DFT results

With r2SCAN meta-GGA, we obtain for Al3SbSe2 (Immm) (at 0.5 GPa) a N(E) within ~0.2 eV of EF of 0.274 states/eV per atom.
With r2SCAN+D3(BJ), we obtain for Ca3CdF4Cl4 (#6) a highest Gamma-point phonon wavenumber of the calculated cell of 372.6 cm-1 and an excess enthalpy over a mechanical mixture of R-3m CdFCl and R-3m CaFCl of -3.340 meV per atom.
Calculations on TiZrC (#166) with HISS yield a theoretical bandgap energy of 0.00 eV.
Calculations on SnSiGe3O9 (#5) with HSE06 hybrid DFT (remark: doubtful: the cell and its end members may not have kept one structure) yield an excess enthalpy over a mechanical mixture of C2 SnGe4O9 and C2 SnSi4O9 of 27.41 meV per atom.